Compound  Space group  Method  Result
SrPbTa2O7 (strontium lead tantalum oxide)  C2, monoclinic  GGA-PBEsol  hole mass (harmonic mean over directions) 0.754 m_e; energy of mixing from Sr2Ta2O7 and Pb2Ta2O7 in the C2/m structure -2.932 meV/atom
Ga4NAs2Sb  I-42m, tetragonal  r2SCAN+D3(BJ)-ATM  hole mass (harmonic mean over directions) 0.168 m_e
LaScO3 (lanthanum scandium oxide)  P-6m2, hexagonal  mBEEF  hole mass (harmonic mean over directions) 1.625 m_e
GaRbSbH  P3m1, trigonal  r²SCAN  hole mass (harmonic mean over directions) 0.135 m_e